With PBEsol ΔSCF on r2SCAN+rVV10 geometries, we obtain for a surface Ge atom (bonded to 3 Ge, and to N of the adsorbate; 0.4 Å below the adsorbate-free surface's top heavy atom; one of 3 alike) beside reacted Sn(NMe2)4 (split into C6H18N3Sn (on Ge) and C2H6N (on Ge)) on bare Ge(100) in the p(2×2) buckled-dimer reconstruction (θ = 0.78 nm⁻²) (remark: its lab check passed, but had no case like this; a 3p hole stands in for the 3d one; other products may be lower) a Ge 3d5/2 core ionization energy (relative to the vacuum level of the surface with no adsorbate, calibrated using one experimental peak) of 34.11 eV and a Ge 3d5/2 binding energy shift relative to the substrate peak of 0.29 eV. With r2SCAN ΔSCF on r2SCAN+rVV10 geometries, we obtain for a surface Ge atom (bonded to 3 Si, and to Si of the adsorbate; 0.4 Å below the adsorbate-free surface's top heavy atom) beside reacted SiH2Cl2 (split into ClH2Si (on Ge) and Cl (on Si)) on bare Si0.5Ge0.5(100), with buckled dimers (p(2×2)) (coverage 0.82 per nm²) (remark: its lab check passed, but had no case like this; one random arrangement of the alloy; a 3p hole stands in for the 3d one; other products may be lower) a Ge 3d5/2 core ionization energy (relative to the vacuum level of the surface with no adsorbate, calibrated using one experimental peak) of 34.05 eV, a Ge 3d5/2 binding energy shift relative to the substrate peak of 0.14 eV, a Ge 3d5/2 initial-state shift vs. the substrate line of 0.02 eV and a Ge 3d5/2 XPS shift due to final-state effects, measured from the substrate's own peak of 0.12 eV.